Calculated properties

## Cd5S2Se3 in Imm2, (100) surface, 6.3 Å film
HSE results
mean nearest-neighbour (NN) spacing: 2.540 angstrom
separation of the film's two opposite outermost atomic planes: 4.696 angstrom
smallest interatomic separation: 2.471 angstrom